At the r2SCAN+rVV10 level, a loss peak (mostly the bend of NH bonded to two Si) in the infrared difference spectrum (after less before, reacting groups only, field normal to the surface, 20 cm-1 line width) of the step N-H* + MoCl5 → N-MoCl4* + HCl on β-Si3N4(0001) covered with NH2 (6.0 nm⁻²) and NH (6.0 nm⁻²) (1.5 nm² per periodic cell) (remark: not checked against measurements; the product may have lower forms) shows a lost infrared intensity, normalised to one cell and quoted for a single line of matching height of 23 km/mol.
According to RPBE, Au5 cluster on Pt(111) (unreacted with the surface) (remark: the same calculation in r2SCAN+rVV10 missed its lab check; a larger cell may hold a lower, longer shape) has an energy of the heaped or upright form less the flat-lying form of 0.21 eV.
According to optB88-vdW//r2SCAN+rVV10, the reaction Ru(acac)2(CO)2 → Ru(acac)2(CO)* + CO (Ru(acac)2(CO)2 = bis(acetylacetonato)dicarbonylruthenium) at a full inhibitor layer of acetic acid (bound by AcOH + OH* → C2H3O2* + H2O; 3.4 per nm²) on OH-terminated amorphous SiO2 (4.1 OH nm⁻²) (in-plane cell area 1.45 nm²) (remark: not checked against measurements; an unconfirmed saddle; crowded by its periodic images; one patch of a glass that a learned potential made; the slab has a lower form) has an activation barrier from the adsorbed state of 2.16 eV.
According to B2GP-PLYP-D3(BJ)//ωB97X-D3(BJ), the gas-phase dissociative electron attachment e⁻ + SiFCl2Br → SiFClBr + Cl⁻ (remark: not checked against measurements) has a thermochemical reaction threshold ΔE(0 K) of 1.15 eV.